First-principles data

a free-standing (-111) film of 6 cation layers cut from monoclinic (P21/c) ZrO2, with 2 H2O taken up on each face per 44 Å² cell by PBEsol on r2SCAN+rVV10 geometries (remark: not checked against measurements; sensitive to the arrangement of H) -> vacuum-level difference ΔE_vac between the two sides (absolute value) 0.00 eV
free-standing (010) slab of monoclinic (P21/c) Hf0.5Zr0.5O2 with 6 cation layers, Hf/Zr in alternate layers, double-sided adsorption, 1 H2O per side, cell area 27 Å² by r2SCAN on r2SCAN+rVV10 geometries (remark: not checked against measurements; sensitive to the arrangement of H) -> vacuum-level difference ΔE_vac between the two sides (absolute value) 0.23 eV